Calculated properties

Within r2SCAN, indium in an interstitial position in HfC (No. 225) (remark: not checked against measurements; it pushes an atom of C off its site) is found to have a solution energy of In relative to bulk In of 10.06 eV.